When Hg at the Zn position (4-fold site) in Ca₂Zn₃GaGe₄ (C222) (1 in 9) is calculated with r2SCAN+SOC (remark: doubtful: it includes the strain energy of another functional's geometry), the substitution energy is 0.42 eV.
When Cl at the O position (site 2 of 3) in Ba₂Ir₃O₈ (C2/m) (1 in 16) is calculated with r²SCAN, the substitution energy is 1.07 eV.
We ran r2SCAN+D3(BJ) on Ca at the Rb position in CsRbOsO₄ (I4̄) (1 in 4) and found that its substitution energy is -1.55 eV.
We ran PET-OMAD-S (machine-learned potential) on P at the S position in Cu₂GeS₂Te (Imm2) (1 in 10) and found that its substitution energy is 0.82 eV.
When Mo at the W position in TiTa₆W (Pm3̄) (1 in 4) is calculated with PET-OMat-S (machine-learned potential), the substitution energy is -0.02 eV.
When Bi at the Si position in Cu₂SiSe₃ (Cmc2₁) (1 in 6) is calculated with DFT-LDA (remark: doubtful: it includes the strain energy of another functional's geometry), the substitution energy is 1.38 eV.
When Sb at the Mo position in monoclinic ZnMoO₄ (1 in 4) is calculated with r2SCAN+D3(BJ), the substitution energy is 4.34 eV.
When Ga at the Cd position in ordered Cd₀.₂₅Zn₀.₇₅Se₀.₇₅Te₀.₂₅ (R3m) (1 in 4) is calculated with r2SCAN+D3(BJ), the substitution energy is 1.29 eV.
We ran HSE on Ga at the In position (6-fold site) in Ba₂In₂O₅ (Ima2) (1 in 8) (remark: doubtful: the cell isn't fully relaxed) and found that its substitution energy is -0.34 eV.
We ran GGA-PBEsol on I substituting for Se in Sc5CSe4 (I4/m) (1 in 12) and found that its substitution energy is 2.14 eV.
When K substituting for Sr (12-fold site) in Sr6ZnIn (C2/m) (1 in 24) is calculated with PET-OMAD-S (machine-learned potential), the substitution energy is 0.29 eV.
When S at the Se position (site 3 of 5) in ordered Hf₀.₄Zr₀.₆Se₂ (P1̄) (1 in 20) is calculated with rVV10, the substitution energy is -0.60 eV.
We ran SevenNet-0 (machine-learned potential) on S at the P position in RbKAuP (Ama2) (1 in 8) and found that its substitution energy is -0.87 eV.
We ran HSE on Ga at the Sn position in TlSnCl₃ (R3̄) (1 in 6) (remark: doubtful: it includes the strain energy of another functional's geometry) and found that its substitution energy is 0.76 eV.
When Ta at the W position (site 1 of 2) in NbW₂MoS₈ (P1) (1 in 6) is calculated with HSE06+D3(BJ) (remark: doubtful: it includes the strain energy of another functional's geometry), the substitution energy is -0.66 eV.
We ran HSE on Al at the B position in bandylite (H₄CuBO₄Cl) (1 in 4) (remark: doubtful: it includes the strain energy of another functional's geometry) and found that its substitution energy is -1.09 eV.
We ran HSE on Sb at the Te position in Cu₂HgSiSe₂Te₂ (C2) (1 in 8) and found that its substitution energy is 1.21 eV.
We ran GGA-PBEsol on Zn at the Cu position in Hf₄CuP (P4/mcc) (1 in 4) and found that its substitution energy is -0.12 eV.
We ran r2SCAN-L on Pd at the Cu position in L21 TiCu₂Al (1 in 16) (remark: doubtful: it includes the strain energy of another functional's geometry) and found that its substitution energy is -0.94 eV.
When Bi at the Ge position (3-fold site) in La₃Co₂Ge₄ (C2/m) (1 in 12) is calculated with PET-OMat-S (machine-learned potential), the substitution energy is 0.84 eV.
We ran SG4 on P at the S position (site 3 of 3) in TiPtS₃Se (P3m1) (1 in 12) (remark: doubtful: it includes the strain energy of another functional's geometry) and found that its substitution energy is 1.60 eV.
When Re at the Au position in auricupride (AuCu₃) (1 in 8) is calculated with rMS-RPBEl (remark: doubtful: it includes the strain energy of another functional's geometry), the substitution energy is 2.16 eV.
We ran SevenNet-0 (machine-learned potential) on Y at the La position (next to 6 Te) in ordered LaTe₀.₇₅S₀.₂₅ (R3̄m) (1 in 16) and found that its substitution energy is 0.51 eV.
We ran r2SCAN+rVV10 on W at the Mo position in layered hexagonal MgMoN₂ (1 in 8) and found that its substitution energy is -0.07 eV.